We ran LAK ΔSCF on r2SCAN geometries on a Zn atom (neighbours O at 1.87, 1.92, 2.03 and 2.48 Å; nearest metal In at 2.77 Å; 2.54 Å from the defect) at an O vacancy (charge +2; the missing O was bonded to 4 Zn; nearest metals Zn at 2.2 Å, Zn at 2.4 Å, Zn at 2.5 Å, Zn at 2.8 Å and Zn at 3.5 Å) in indium zinc oxide (amorphous, 1 In per 3 Zn) (remark: not checked against measurements; a learned potential made the glass; without the cell's charged background, about 0.2 eV higher per unit of positive charge) and found that its Zn 2p core-level binding energy shift relative to the Zn average in the defect-free film is 0.78 eV.
We ran r2SCAN ΔSCF on a Zn atom (with a share of the trapped electrons; neighbours O at 1.95, 1.96 and 2.07 Å; nearest metal Zn at 2.45 Å; 1.98 Å from the defect) at an O vacancy holding one H (charge -1; as H on metal; the missing O was bonded to 1 Ga and 3 Zn; nearest metals Zn at 1.7 Å, Ga at 1.9 Å, Zn at 1.9 Å, Zn at 2.0 Å and Zn at 3.5 Å) in gallium zinc oxide (amorphous, 1 Ga per 2 Zn) (remark: not checked against measurements; a learned potential made the glass; it may ionize in a larger cell; metals trap two of the electrons, and in HSE06 such forms are almost never as stable as charge +1; without the cell's charged background, about 0.2 eV higher per unit of positive charge) and found that its Zn 2p core-level binding energy shift relative to the Zn average in the defect-free film is -0.46 eV.